zirconium(IV) oxide [No. 60] / r²SCAN / ΔEf -3.71 eV per atom; vs expt.: ZrO2 (baddeleyite, P21/c): formation enthalpy = -1097.5 kJ/mol (298.15 K)
Pd₂CuGa [No. 139] / r²SCAN / ΔEf -0.49 eV per atom
WPt₃ [No. 10] / r²SCAN / ΔEf -0.19 eV per atom
NaCaAu2As2 [P-3m1] / r²SCAN / ΔEf -0.69 eV per atom
ordered CaTe₀.₅Se₀.₅ [No. 166] / r²SCAN+rVV10 / ΔEf -2.11 eV per atom
GaIr₂O₆ [No. 136] / r²SCAN / ΔEf -1.23 eV per atom
Sr4Ag7Se8 [P3m1] / r²SCAN / ΔEf -1.04 eV per atom
KZr₃O₂N₂ [No. 194] / r²SCAN / ΔEf -2.31 eV per atom